Crystal; Case; Functional; Remark; Result
dangling bond on a Si atom bonded to three N, with O added, near the interface of Si₃N₄ on the polar orientations of GaN; depth 1.0 Å in a-Si₃N₄ from interface 2 with the N face (0001̄) of GaN; HSE06; "one site in one model; the passivant also bonds to other atoms"; "net magnetic moment (spin only) in charge state -1 0.00 μB; length of the shortest bond formed by the O atom, with Si, charge state -1 1.653 Å; atomic charge of O in the intrinsic atomic orbital basis, charge state -1 -0.90 e"
N_O near the a-HfO₂/a-InGaZn₄O₇ interface; interface 2, depth 4.0 Å into a-InGaZn₄O₇, CN(Ga) = 1, CN(Zn) = 2; HSE06; one site in one model; "net magnetic moment (spin only) in charge state +1 0.00 μB; length of the shortest bond formed by the N atom, with O, charge state +1 1.504 Å; atomic charge of N in the intrinsic atomic orbital basis, charge state +1 -0.90 e"
O vacancy with added NH near the interface of SiO2 on the polar faces of 4H-SiC (model 3); 0.8 Å into a-SiO₂ from interface 1, SiO₂/4H-SiC(0001) (Si face); HSE06; one site in one model; net magnetic moment (spin only) in charge state 0 0.00 μB
one P atom on free-standing pristine monolayer 1H-WS2; at the transition state for passing through; r²SCAN+rVV10; the spin state depends on the k-mesh; total spin moment M_s 1 μB
V_O complex with 2 N replacing 2 neighboring O, near the a-La₂O₃/a-SiO₂ interface; 1.8 angstroms inside the La₂O₃ (amorphous) from interface 1; HSE06; "one site in one model; involves a charge at which two N have bonded as N2 or its anion; the defect moves or rebonds away from this site"; net magnetic moment (spin only) in charge state +2 0.00 μB
Si vacancy with added 2 H near the interface of HfO₂ on Si(001); 3.1 Å deep in Si, interface 1, top HfO₂/Si(001) interface; HSE06; "one site in one model; the passivant doesn't stay bonded at the defect; its rebonding leaves an atom further out short of a bond; its depth differs with its charge"; net magnetic moment (spin only) in charge state +4 0.00 μB
an O vacancy with 2 N in place of 2 O beside it near the interface of amorphous HfO2 on amorphous SiO2; 0.3 Å into the amorphous HfO2 from interface 1; HSE06; "one site in one model; involves a charge at which two N have bonded as N2 or its anion; the defect moves or rebonds away from this site"; "net magnetic moment (spin only) in charge state +5 1 μB; largest atomic Hirshfeld spin population, on N, charge state +5 0.53 μB"
C on Ga's site with added H near the interface of Al2O3 on GaN(0001); 3.3 Å from the Al₂O₃/Ga-face GaN(0001) interface (interface 1), on the GaN side; HSE06; "one site in one model; the passivant doesn't stay bonded at the defect"; net magnetic moment (spin only) in charge state +2 0.00 μB